1. Cs2InCrCl6 (Fm-3m): r²SCAN+U+rVV10 magnetization M 0.00 μB per atom
2. trigonal Co2Fe3Ti4 (P-3m1): r2SCAN meta-GGA magnetization M 0.60 μB per atom
3. orthorhombic MnNa2F4 (Pbam): r²SCAN+U magnetization M 0.00 μB per atom
4. Fe4NiIr5 (C2/m): r2SCAN meta-GGA magnetization M 0.00 μB per atom
5. monoclinic MoScCa2O6 (C2/m): r²SCAN+U magnetization M 0.00 μB per atom
6. orthorhombic UAgTlSe3 (Cmcm): r²SCAN+rVV10 magnetization M 0.00 μB per atom
7. rhombohedral SnAg6F12 (R-3): r2SCAN meta-GGA magnetization M 0.11 μB per atom
8. monoclinic C8H8Br2N4O2Re (C2/c): r²SCAN+rVV10 magnetization M 0.04 μB per atom
9. trigonal IrCrPdO6 (P-31c): r2SCAN meta-GGA magnetization M 0.11 μB per atom
10. V3Ru4Ga (Pmmm): r2SCAN meta-GGA magnetization M 0.17 μB per atom
11. tetragonal Co5B2P (I4/mcm): r2SCAN meta-GGA magnetization M 0.72 μB per atom
12. monoclinic Co3La3Sb (P21/m): r2SCAN meta-GGA magnetization M 0.00 μB per atom
13. tetragonal Ga5Ru4Co (P4/mmm): r2SCAN meta-GGA magnetization M 0.00 μB per atom
14. triclinic AmKHP3O10 (P-1): r2SCAN meta-GGA magnetization M 0.38 μB per atom
15. monoclinic ferrous tetrafluoroborate (C2/m): r²SCAN+U+rVV10 magnetization M 0.00 μB per atom
16. Rb2LiYbCl6 (Fm-3m): r²SCAN+rVV10 magnetization M 0.00 μB per atom
17. Tl2MnV2Se6 (C2/m): r²SCAN+rVV10 magnetization M 0.64 μB per atom
18. orthorhombic ZnBa4O (Cmcm): r2SCAN meta-GGA magnetization M 0.00 μB per atom
19. tetragonal Rh5CrSc2B2 (P4/mbm): r2SCAN meta-GGA magnetization M 0.00 μB per atom
20. hexagonal In4Co2La3 (P-6): r2SCAN meta-GGA magnetization M 0.00 μB per atom
21. trigonal UCaKBr6 (P-31c): r²SCAN+U magnetization M 0.33 μB per atom
22. trigonal UAgBr6 (P-31m): r²SCAN+rVV10 magnetization M 0.12 μB per atom
23. TiBrCl (Pmn21): r²SCAN+U+rVV10 magnetization M 0.00 μB per atom
24. rhombohedral WMn3O6 (R-3): r²SCAN+U magnetization M 0.00 μB per atom